Simulation summary

Ga2Sb2TeS3Se2 [P1] / DFT-r2SCAN / theoretical bandgap: 1.51 eV
GeNb3C3Sn [Pmm2] / HSE12s / theoretical bandgap: 0.00 eV
In2PAs [P3m1], +2.4% biaxial strain in the (0001) plane / DFT-HSE06 / theoretical bandgap: 0.48 eV
La4Rh4AgAu [C2/m] / HISS / theoretical bandgap: 0.00 eV